Calculated properties

According to DFT-r2SCAN, Li3Pa3VSe8 (R-3m) has a N_6d(EF) of Pa in states/(eV·Pa atom) of 0.63, a N_5f(EF) of Pa in states/(eV·Pa atom) of 1.53, a N_3d(EF) of V in states/(eV·V atom) of 0.17 and a N_4p(EF) of Se in states/(eV·Se atom) of 0.056.

According to DFT-r2SCAN, Fe10Er9Ge10 (Immm) has a N_5d(EF) of Er in states/(eV·Er atom) of 0.47, a N_3d(EF) of Fe in states/(eV·Fe atom) of 0.71, a N_4s(EF) of Ge in states/(eV·Ge atom) of 0.014 and a N_4p(EF) of Ge in states/(eV·Ge atom) of 0.17.

According to DFT-r2SCAN, Ag2CaSr4 (P2_1/m) has a N_4d(EF) of Sr in states/(eV·Sr atom) of 0.88, a N_3d(EF) of Ca in states/(eV·Ca atom) of 0.59 and a N_4d(EF) of Ag in states/(eV·Ag atom) of 0.033.

At the r2SCAN+rVV10 level, ZnLa2P (Cmcm) shows a N_5d(EF) of La in states/(eV·La atom) of 1.04, a N_4f(EF) of La in states/(eV·La atom) of 0.080, a N_3d(EF) of Zn in states/(eV·Zn atom) of 0.013 and a N_3p(EF) of P in states/(eV·P atom) of 0.097.